First-principles data

rev-vdW-DF2 run on TiPt₃Cu₂ [P2/m, monoclinic] finished: D(E) averaged from about 0.4 eV below to about 0.4 eV above EF = 0.420 states/eV per atom
DFT (PBEsol) run on Pd3Ag5 [Cmmm], Au substituting for Ag (site 2 of 3), 1 in 20 finished: D(E) averaged from about 0.4 eV below to about 0.4 eV above EF = 0.444 states/eV per atom
HSE12 run on Ti2AlN [P63/mmc], Mg substituting for Al, 1 in 8 finished: D(E) averaged from about 0.4 eV below to about 0.4 eV above EF = 0.303 states/eV per atom
r2SCAN+rVV10 run on Nb₂NiAl₃ [P6₃/mmc, hexagonal], neutral aluminum vacancy, supercell of 36 atoms finished: D(E) averaged from about 0.4 eV below to about 0.4 eV above EF = 0.578 states/eV per atom
AM05 run on HfZrNb₂N₄ [P6̄m2, hexagonal], carbon substituting for nitrogen (next to 3 Nb and 3 Zr), 1 in every 16 substituted finished: D(E) averaged from about 0.4 eV below to about 0.4 eV above EF = 0.375 states/eV per atom
DFT (r2SCAN) run on Hf₂ZrPd₉ [P4/mmm, tetragonal] (remark: doubtful: the average over energy may be far from the value at the Fermi level itself, and can even change the other way) finished: D(E) averaged from about 0.4 eV below to about 0.4 eV above EF = 0.553 states/eV per atom
DFT (PBEsol) run on TaRuCo [P6₃/mmc, hexagonal] finished: D(E) averaged from about 0.4 eV below to about 0.4 eV above EF = 0.676 states/eV per atom
N12 run on MoPt2-type WPt₂, lead substituting for tungsten, 1 in every 9 substituted finished: D(E) averaged from about 0.4 eV below to about 0.4 eV above EF = 0.536 states/eV per atom
r2SCAN+rVV10 run on Sc₂Rh₅CuB₂ [P4/mbm, tetragonal], nickel substituting for copper, 1 in every 4 substituted finished: D(E) averaged from about 0.4 eV below to about 0.4 eV above EF = 0.507 states/eV per atom
DFT (r2SCAN) run on Ge₁₀Si₅C [P1, triclinic], neutral germanium vacancy (site 10 of 10), supercell of 32 atoms (remark: doubtful: the average over energy may be far from the value at the Fermi level itself, and can even change the other way) finished: D(E) averaged from about 0.4 eV below to about 0.4 eV above EF = 0.089 states/eV per atom
mBEEF run on NbNi₂ [I4/mmm, tetragonal], neutral nickel vacancy, supercell of 27 atoms finished: D(E) averaged from about 0.4 eV below to about 0.4 eV above EF = 0.599 states/eV per atom
DFT (r2SCAN) run on Y₈GaSe₄S₃ [R3̄m, rhombohedral], iodine substituting for selenium (site 2 of 2), dopant: I, 6.25% finished: D(E) averaged from about 0.4 eV below to about 0.4 eV above EF = 0.378 states/eV per atom